DFT results

| Crystal | Symmetry | Case | Theory | Remark | Result |
|---|---|---|---|---|---|
| monoclinic Ba2CCl2N2 | C2/m | absolute temperature 300 K | r²SCAN+rVV10 | - | a-axis κph within one 100 nm crystallite 2.7 W/(m K); lattice thermal conductivity κL of an individual 100 nm crystallite along the b axis 2.7 W/(m K) |
| tetragonal CaIrSn3 | I4mm | 193Ir Mössbauer spectrum | r²SCAN | - | Ir Mössbauer ΔEQ -0.03 mm/s |
| hexagonal InGaO3(11-20) with a matlockite-type PbBrF(001) overlayer | - | - | r²SCAN+rVV10 with HSE06 band edges | this method missed its lab check | conduction band lineup (PbBrF measured from InGaO3) -0.89 eV |
| monoclinic MnS4Ti | P2/m | - | r²SCAN+SOC | - | magnetic anisotropy constant K 0.031 MJ/m³; MCA energy 0.022 meV per magnetic atom |
| Sc4Te5S | C2/m | electrons | r²SCAN+SOC | The undoped crystal's own electrons and holes change the coefficient by 10 μV/K or more up to 10²⁰ per cm³ at 300 K, up to 10²¹ at 600 K and up to 10²¹ at 900 K, and the second set's often at heavier doping and lower temperature too. Those values, of which some even have their sign reversed, hang on the overlap, and on giving electrons and holes the same relaxation time. r2SCAN can close a real gap | Seebeck coefficient S at T = 900 K and doping concentration 1e+18 cm⁻³ -5 uV/K; Seebeck coefficient S at T = 900 K and doping concentration 1e+19 cm⁻³ -5 uV/K; Seebeck coefficient S at T = 900 K and doping concentration 1e+20 cm⁻³ -9 uV/K |
| tetragonal AlAuV2 | I4/mmm | - | r²SCAN | - | CIELAB a* (+ red, − green) -1 |
| Rh5IrB4 | C2/m | - | r²SCAN | - | Vzz(Ir) 9.55 ×10²¹ V/m²; Ir quadrupolar asymmetry parameter ηQ 0.96; magnitude of CQ(Ir) 188 MHz; highest NQR transition frequency for Ir 108 MHz |
| amorphous Fe67B20W8Zr5 | - | - | r²SCAN | a learned potential made the glass; the density missed its lab check | modulus of elasticity in tension 160.969 GPa; mean coordination by solid-angle shells 12.050; mean bond length by solid-angle shells 2.528 Å |
| BiTeCl/MoS2 van der Waals heterostructure | - | - | HSE06 with a spin-orbit shift | - | computed band gap Eg of MoS2 2.074 eV; computed band gap Eg of BiTeCl 1.337 eV |
| La2Pt4AuSi3 | P-4m2 | - | r²SCAN | - | Vzz(Au) 13.6 ×10²¹ V/m²; Au quadrupolar asymmetry parameter ηQ 0.00 |
| spinel CdFe2O4 | - | - | r²SCAN+SOC | - | Fe orbital moment for magnetization along the a axis 0.016 Bohr magnetons; μ_orb of Fe (spins ∥ b) 0.016 Bohr magnetons |
| monoclinic La2O7Ti2 | - | p-type carriers | r²SCAN+SOC | The holes are so heavy that they may hop rather than move in bands, which the calculation assumes | (PF/τ)_max (600 K) 6.1 ×10¹⁰ W/(m K² s); (PF/τ)_max (900 K) 6.5 ×10¹⁰ W/(m K² s) |